rev-vdW-DF2//r²SCAN+rVV10 predicts that the reaction SiH3CH3(g) → SiH2CH3* + H* (dissociative adsorption) at the two atoms of one dimer (bare Si and bare Si) on otherwise Cl-covered Si(001)-2×1 (2.36 nm² cell) (remark: r2SCAN+rVV10 missed its lab check on barriers) has an activation barrier (from the adsorbed state) of 0.34 eV, a transition-state energy (relative to the separated reactants) of -0.39 eV and a reverse barrier of 1.90 eV. optB88-vdW//r²SCAN+rVV10 gives the reaction O-H* + AlMe2(OiPr) → O-AlMe(OiPr)* + CH4 (AlMe2(OiPr) = isopropoxodimethylaluminium) on methylated a-SiO2 representing SiOCH, with surface densities of 2.8 nm⁻² for Si-CH3 and 1.4 nm⁻² for OH (supercell area of 1.45 nm²) (remark: r2SCAN+rVV10 missed its lab check on barriers; one patch of a glass that a learned potential made; the slab may have a lower form) an activation barrier (from the adsorbed state) of 0.53 eV and a transition-state energy (relative to the separated reactants) of -0.87 eV.